intermediate of HF-mediated Zr-N bond scission in Zr(OH)3-NHZr(OH)3 (cluster model of the surface oxide on Zr nitride) in water, 3 further explicit waters, etchant at 1 mol/L, a path on which the metal first binds the new group; at this point: with the bond whole and a new group other than water on the metal
functional: ωB97M-V/SMD//B3LYP-D4
WBI(Zr–N_leaving): 0.39

CH3CHCH2* → CH2CHCH2* + H* on Al/Rh-terminated RhAl(110) with 5.9 preadsorbed Al(CH3) per nm², 1.01 nm² of surface per periodic cell
functional: harmonic transition-state theory on RPBE//rev-vdW-DF2
remark: the surface itself rearranges; an adsorbed state may be short-lived; the layer rearranges into a higher form than its reference, and a lower one may exist
log10 kb (s⁻¹ per site, unit coverages) at 300 °C: -1.0

Si–Si cleavage through NH3-assisted water attack on Si(SiH3)3-SiH3 (a molecular model of silicon) in aqueous solution, with 3 extra explicit water molecules and 1 M etchant, via an associative route other than the lowest route identified
functional: r2SCAN-D4/SMD//B3LYP-D4
remark: this method missed its lab check
ΔG‡ at 25 °C (maximum rise in G from the reactants or any prior minimum): 110.7 kJ mol⁻¹

gaseous Hguan, name: N,N'-diisopropyl-N'',N''-dimethylguanidine
functional: binary-encounter-Bethe (BEB) theory on G0W0 levels//ωB97X-D3(BJ)
remark: this method missed its lab check
total electron-impact ionization cross section at the peak: 33.1 Å²

CuCl2(001) surface, top Cu atom (originally bonded to 4 Cl) carrying 1 CF3COO (the surface has 1 Cl fewer), simulation cell with a 1.67 nm² cross-section parallel to the surface
functional: r2SCAN+rVV10
remark: a lower magnetic state may exist
Cu Bader charge: 1.07 e
summed ligand Bader charge: -0.67 e
Cu atom outward displacement: -0.01 angstrom
shortest bond length between the Cu atom and the surface: 2.25 angstrom
number of bonds still linking the Cu atom to the surface: 3

molybdenum disilicide (MoSi2) (space group I4/mmm), Si self-interstitial (Si_i)
functional: r²SCAN
remark: this method missed its lab check on diffusion in compounds; a lower path may exist; may not be converged with the cell's size
activation energy for diffusion along c (formation + migration), stoichiometric crystal at 300 °C: 7.78 eV

beta-Ga2O3 (space group C2/m), F on O's site next to Fe on Ga's site, charge 0, spin 2, on the O site with 3 Ga at a mean 1.91 Å and the Ga site with 6 O at a mean 2.00 Å, about C1 symmetry, nucleus: F with 2 Ga at 1.90 to 2.13 Å and 1 Fe at 2.26 Å, part of the defect, 2.26 Å from the atom with the most spin
functional: r2SCAN on HSE06 geometries
Voronoi spin population of the atom: 0.030 electrons

a-InZnO (In:Zn = 1:5), O atom (bonded to 2 In and 2 Zn; 2.76 Å from the defect) at interstitial H (charge -1; as a hydroxyl; nearest metals Zn at 2.4 Å, Zn at 2.4 Å, Zn at 2.6 Å, Zn at 2.8 Å and In at 2.9 Å)
functional: HSE06 on r2SCAN geometries
remark: such values missed their lab check; a learned potential made the glass; it may ionize in a larger cell; metals trap two of the electrons, and in HSE06 such forms are almost never as stable as charge +1
¹⁷O C_Q: -1.54 MHz

clean Si(111) 2×2 surface with Si adatoms, reaction Si4H10(g) → Si2H5* + Si2H5* (dissociative adsorption; Si2H5 goes to the Si rest atom and Si2H5 to the Si adatom) at an adatom and the nearest rest atom (bare Si and bare Si), cell cross-section 1.54 nm² parallel to the surface
functional: transition-state theory on r2SCAN+rVV10
remark: this method missed its lab check on barriers
log10 k_ads→TS (k in s⁻¹) at 400 °C: 10.0
log10 k_ads→TS (k in s⁻¹) at 600 °C: 10.5
log10 k_ads→TS (k in s⁻¹) at 800 °C: 10.9
log10 k_ads→TS (k in s⁻¹) at 1000 °C: 11.1

β-Si3N4 (space group P63/m), C on Si's site next to Hf on Si's site, charge -3, spin 1/2, about C1 symmetry, nucleus: Si with 4 N at 1.69 to 1.75 Å, 4.06 Å from the atom with the most spin
functional: HSE
remark: the isotropic part lacks core polarization
A_iso(²⁹Si): -20.9 MHz
anisotropic ²⁹Si hyperfine constant b (A∥ = a + 2b): -1.31 MHz

amorphous In-Zn oxide (In:Zn = 2:1), O atom (bonded to 3 In; to 4 In without the defect; 2.46 Å from the defect) at an O vacancy holding one H (charge -1; as H on metal; the missing O was bonded to 4 In; nearest metals In at 2.0 Å, In at 2.2 Å, In at 2.3 Å, In at 2.6 Å and Zn at 3.5 Å)
functional: LAK on r2SCAN geometries
remark: such values missed their lab check; a learned potential made the glass; it may ionize in a larger cell; metals trap two of the electrons, and in HSE06 such forms are almost never as stable as charge +1
¹⁷O C_Q: 3.99 MHz

(0001)-oriented wurtzite AlN between shorted (111)-oriented platinum electrodes, 8 cation planes thick, fcc Pt strained to fit the film, abrupt single-domain model, with 1/3 N removed for each outermost cation at its top interface, polarized toward the top interface
functional: PBEsol on r2SCAN+rVV10 geometries
remark: not checked against measurements; an electrode reconstructed; an electrode reconstructed in the reference capacitor
Δ(E_CBM − EF) at the top interface relative to the stoichiometric termination: -1.86 eV

4H-silicon carbide, Pd atom occupying a Si lattice site (Pd_Si), 4H polytype, charge 0, spin 1, on the hexagonal site of Si, about Cs symmetry, nucleus: Si with 4 C at 1.85 to 1.90 Å, 3.11 Å from the atom with the most spin, mean of 2 alike
functional: PBEsol on HSE06 geometries
remark: the ground state is unsure
Voronoi spin population of the atom: 0.019 electrons

polar Pca2_1 Hf0.5Zr0.5O2(001) slab between the O faces of two RuO2(100) electrodes shorted together, 8 cation planes thick, ordered alloy, rutile RuO2 strained to fit the film, abrupt single-domain model, polarization counted from cubic fluorite, with 1/2 O removed for each outermost cation at its top interface, polarized away from the top interface, at the interface that the polarization points toward
functional: r2SCAN+rVV10
remark: not checked against measurements; the film reconstructed here
Zr(film)–Ru(electrode) contacts per unit interface area: 7.6 per nm²
shortest contact distance between film Zr and electrode Ru atoms: 2.93 angstrom
average Zr–Ru contact length (Zr in the film, Ru in the electrode): 3.20 angstrom

pristine (111) facet of Pt, ordered monolayer of the thiol C11H24OS (R-SH → RS* + ½ H2, R = 11-hydroxyundecyl), 5 molecules/nm², 1 per cell
functional: r2SCAN+rVV10 on rev-vdW-DF2 geometries
remark: this kind of calculation missed its lab check; such changes were mostly too negative
WF shift vs. uncoated substrate: -2.07 eV

the aqueous cleavage of the Ge-Si bond of Ge(SiH3)2(OH)-SiH3 (a cluster model of SiGe) by water (helped by NH3), 3 further explicit waters, etchant at 1 mol/L, associative path
functional: ωB97M-V/SMD//B3LYP-D4
remark: this method missed its lab check; ωB97M-V's barriers for Ge and SiGe are far above those from measured etch rates
gas-phase electronic contribution to ΔG‡ at 25 °C: 94.6 kJ mol⁻¹
contribution of implicit solvation to the free energy of activation at 25 °C: -20.7 kJ mol⁻¹
zero-point component ΔE_ZPE of the Gibbs activation energy at 25 °C: -4.4 kJ mol⁻¹
thermal enthalpy correction to ΔG‡ (excluding ZPE) at 25 °C: -1.9 kJ mol⁻¹
entropy term (-TΔS) of the free energy barrier at 25 °C: 58.5 kJ mol⁻¹

the gas-phase dissociative electron attachment e⁻ + Ti(vinyl)(NMe2)3 → Ti(NMe2)3 + C2H3⁻
functional: PBE0-D3(BJ)//ωB97X-D3(BJ)
remark: not checked against measurements
thermochemical onset at 0 K: 2.54 eV

non-crystalline HfO2 carrying 6.7 OH per nm² of surface, Cl atom (in Cl4Ta; bonded to Ta; one of 2 alike) of the adsorbed product of the step O-H* + TaCl5 → O-TaCl4* + HCl, surface coverage 0.84 nm⁻²
functional: r2SCAN on r2SCAN+rVV10 geometries
remark: one small patch, and a learned potential made the glass; the product may have lower forms
initial-state Bader charge of Cl (no core hole): -0.53 e
Bader atomic charge q(Cl) in the core-hole final state, hole charge counted: 0.12 e
increase in the adsorbate's Bader electron population with the core hole (an overestimate of the charge transfer): 0.24
initial-state Cl 2p3/2 CLS range over like atoms (max − min): 0.06 eV

surface reaction Si3H8* + I* ⟶ SiH3SiH2SiH2* + HI* over Si-terminated TaSi2(10-12) with 6.5 nm⁻² of preadsorbed I, 1.53 nm² of surface per periodic cell
functional: RPBE//rev-vdW-DF2
remark: the barrier may be too high, as the path starts above the reactants' lowest state; the surface itself rearranges; the layer rearranges into a higher form than its reference, and a lower one may exist; the search may have missed a lower arrangement of the layer; a lower path, on which other bonds change too, may exist; it binds differently on the clean surface; the clean surface's value is doubtful
difference in gas-referenced transition-state energy between the covered and clean surfaces (covered − clean): 3.92 eV

O interstitial near the amorphous Al2O3/amorphous InGaZnO4 interface, 4.1 Å into the amorphous InGaZnO4 from interface 2, bonded to 1 Ga + 1 O + 1 Zn at charge 0, bonded to 1 Al + 2 In + 1 Zn at charge -2
functional: HSE
remark: one site in one model; includes a wider rearrangement of the stack; not converged with the cell's size; its depth differs with its charge; this method missed its lab check
0/-2 CTL referenced to the VBM of amorphous InGaZnO4: 1.42 eV
trap level (0/-2) below EC of a-InGaZnO4: 1.20 eV
0/-2 CTL referenced to the VBM of amorphous Al2O3: 1.33 eV
trap level (0/-2) below EC of a-Al2O3: 4.11 eV

clean ZrN(100) surface, etch step *Zr + *NH2 + HBr(g) → *Zr-Br + NH3(g) (HBr turning NH2 into NH3; once the site has reacted with 2 HBr), simulation cell with a 1.36 nm² cross-section parallel to the surface
functional: RPBE//r2SCAN+rVV10
remark: not checked against measurements; other bonds change too
overall reaction energy, separated reactants to separated products: -1.34 eV

gas-phase electron-impact dissociative ionization of MoCl5·py to MoCl4·py⁺ + a neutral Cl atom, with 2 electrons outgoing, py: pyridine
functional: ωB97M-V//ωB97X-D3(BJ)
remark: not checked against measurements
thermochemical onset at 0 K: 9.85 eV

zinc-blende InP (space group F-43m), P on In's site next to P on In's site, charge +2
functional: r²SCAN
remark: such values missed their lab check, which had only other elements; one k-point can split like atoms by about 0.3 eV
In 3d EB(defective) − EB(pristine) in the initial-state picture for an atom 3.4 Å from the defect centre: 0.92 eV
P 2p EB(defective) − EB(pristine) in the initial-state picture for an atom 4.3 Å from the defect centre: 1.09 eV
P 2p EB(defective) − EB(pristine) in the initial-state picture for an atom 4.4 Å from the defect centre: 0.95 eV
In 3d EB(defective) − EB(pristine) in the initial-state picture for an atom 4.6 Å from the defect centre: 0.54 eV
initial-state In 3d core-level binding-energy shift relative to the perfect crystal, averaged over 2 atoms 5.4 Å from the defect center: 0.49 eV
initial-state In 3d core-level binding-energy shift relative to the perfect crystal, averaged over 2 atoms 5.5 Å from the defect center: 0.52 eV

clean TiN(100) surface, Si atom (in SiH3; bonded to 3 H, and to N of the surface) of the adsorbed product of the step SiH3(NSi2H6) → SiH3* + NSi2H6*, surface coverage 0.86 nm⁻²
functional: r2SCAN ΔSCF on r2SCAN+rVV10 geometries
remark: not checked against measurements; the program warned about the relaxation's electronic state; the product may have lower forms
vacuum-referenced Si 2p3/2 BE shift (adsorbate-free substrate's work function added) from the gas-phase SiH3(NSi2H6) value for Si with bonds to 3 H and N: -2.66 eV
initial-state part of the Si 2p3/2 shift (relative to Si bonded to 3 H and N in gaseous SiH3(NSi2H6), after adding the adsorbate-free surface's work function): -0.05 eV
final-state (screening) part of the Si 2p3/2 shift (relative to Si bonded to 3 H and N in gaseous SiH3(NSi2H6), after adding the adsorbate-free surface's work function): -2.61 eV